Simulation summary

Task: estimate the SCAN result for cubic BaTiO3 (Pm-3m) (+1.2% biaxial strain in the (001) plane).
Answer: energy relative to the unstrained cell 3.812 meV/atom and mean in-plane stress, positive in tension 4.037 GPa

Task: estimate the DFT-r2SCAN result for Al2AsSb (R3m, No. 160) (+1% uniaxial strain along [11-20]).
Answer: energy relative to the unstrained cell 0.772 meV/atom and uniaxial stress, positive in tension 0.950 GPa

Task: estimate the PET-OMat-S (machine-learned potential) result for K4Na4SiGe3As8 (C2) (-1.2% biaxial strain in the (001) plane).
Answer: energy relative to the unstrained cell 0.871 meV/atom and mean in-plane stress, positive in tension -0.401 GPa

Q: What does DFT-PBE give for cubic perovskite potassium metaniobate (-2.4% uniaxial strain along [111], other dimensions held)?
A: The energy relative to the unstrained cell is 7.520 meV/atom and the uniaxial stress, positive in tension is -7.613 GPa.

Task: estimate the rVV10 result for Bi8Te9 (R-3m, No. 166) (-1% biaxial strain in the (0001) plane).
Answer: energy relative to the unstrained cell 1.353 meV/atom and mean in-plane stress, positive in tension -0.608 GPa

Task: estimate the PBE+D4 result for a sheet of LiBr (+0.8% biaxial strain in its plane).
Answer: energy relative to the unstrained cell 0.405 meV/atom and mean in-plane stress, positive in tension 0.255 N/m

Task: estimate the MACE-MPA-0+D3(BJ) (machine-learned potential) result for cadmium gallium sulfide (Fd-3m, No. 227) (+1.2% uniaxial strain along [001]).
Answer: energy relative to the unstrained cell 0.268 meV/atom and uniaxial stress, positive in tension 0.359 GPa

Task: estimate the PET-OMat-S (machine-learned potential) result for cubic perovskite SrCoO3 (Pm-3m) (-0.8% biaxial strain in the (001) plane).
Answer: energy relative to the unstrained cell 0.619 meV/atom and mean in-plane stress, positive in tension -1.017 GPa

Task: estimate the DFT (LDA) result for PbCd3Se4 (Cm) (+2.4% biaxial strain in the (100) plane, other dimensions held) (remark: doubtful).
Answer: energy relative to the unstrained cell 8.378 meV/atom

Q: What does GFN1-xTB (tight binding) give for InGaPAs (P-4m2, No. 115) (-0.75% biaxial strain in the (001) plane)?
A: The energy relative to the unstrained cell is 0.705 meV/atom and the mean in-plane stress, positive in tension is -0.619 GPa.

Task: estimate the SevenNet-l3i5 (machine-learned potential) result for Mg2Sn2STe3 (Pmmm, No. 47) (+3% biaxial strain in the (001) plane).
Answer: energy relative to the unstrained cell 12.76 meV/atom and mean in-plane stress, positive in tension 2.394 GPa

Q: What does DFT-PBEsol give for NiIn2SnO6 (P-6m2, No. 187) (+3.6% biaxial strain in the (0001) plane) (remark: doubtful)?
A: The energy relative to the unstrained cell is 23.42 meV/atom.

Task: estimate the DFT-PBE result for beta-quartz silicon(IV) oxide (+1.2% biaxial strain in the (0001) plane).
Answer: energy relative to the unstrained cell 1.748 meV/atom and mean in-plane stress, positive in tension 1.754 GPa

Task: estimate the DFT-PBE result for 2H-CuInO2 (P63/mmc) (+3.6% shear strain between [11-20] and [0001]).
Answer: energy relative to the unstrained cell 1.097 meV/atom and shear stress 0.680 GPa

Task: estimate the PET-OMat-S (machine-learned potential) result for ZrTi2GeO8 (P2, No. 3) (+1.5% uniaxial strain along [010]).
Answer: energy relative to the unstrained cell 1.219 meV/atom and uniaxial stress, positive in tension 2.183 GPa

Q: What does PET-OMat-S (machine-learned potential) give for cubic indium mononitride (-1.5% uniaxial strain along [110])?
A: The energy relative to the unstrained cell is 1.628 meV/atom and the uniaxial stress, positive in tension is -2.245 GPa.

Task: estimate the PET-OMAD-S (machine-learned potential) result for Sc6FeSb2 (P-62m, No. 189) (-3% biaxial strain in the (0001) plane, other dimensions held).
Answer: energy relative to the unstrained cell 23.57 meV/atom and mean in-plane stress, positive in tension -6.308 GPa

Q: What does DFT-PBEsol give for Si5Ge3 (P-43m, No. 215) (-3% biaxial strain in the (110) plane, other dimensions held)?
A: The energy relative to the unstrained cell is 26.85 meV/atom and the mean in-plane stress, positive in tension is -7.116 GPa.

Q: What does SevenNet-0 (machine-learned potential) give for IrRhPt6 (P-6m2, No. 187) (-3.6% biaxial strain in the (0001) plane, other dimensions held)?
A: The energy relative to the unstrained cell is 75.75 meV/atom and the mean in-plane stress, positive in tension is -24.67 GPa.

Q: What does PET-OMAD-S+D3(BJ) (machine-learned potential) give for Ge5SiN8 (I-4) (-4.5% biaxial strain in the (100) plane)?
A: The energy relative to the unstrained cell is 29.78 meV/atom and the mean in-plane stress, positive in tension is -8.968 GPa.

Task: estimate the EAM (force field) result for B11 TiCu (-3% uniaxial strain along [001], other dimensions held).
Answer: energy relative to the unstrained cell 5.743 meV/atom and uniaxial stress, positive in tension -4.286 GPa

Task: estimate the SevenNet-0 (machine-learned potential) result for Co8Ge5Si3 (R3, No. 146) (+6.75% shear strain between [0001] and [1-100]).
Answer: energy relative to the unstrained cell 9.284 meV/atom and shear stress 3.695 GPa

Q: What does MEAM (force field) give for CsCl-type AlPd (+0.8% uniaxial strain along [110])?
A: The energy relative to the unstrained cell is 0.315 meV/atom and the uniaxial stress, positive in tension is 0.960 GPa.

Q: What does DFT (LDA) give for GaAlNP (P3m1, No. 156) (+3% uniaxial strain along [0001])?
A: The energy relative to the unstrained cell is 9.476 meV/atom and the uniaxial stress, positive in tension is 6.935 GPa.